Simulation summary

Within r2SCAN, Ba6O8Th (Fm-3m) is found to have a depth of the hole polaron level of 1.21 eV and an energy gain upon hole self-trapping of 0.454 eV.

Ba2FN (R-3m) was studied in r²SCAN+rVV10, where its depth of the hole polaron level equals 0.90 eV and its energy gain upon hole self-trapping equals 0.358 eV.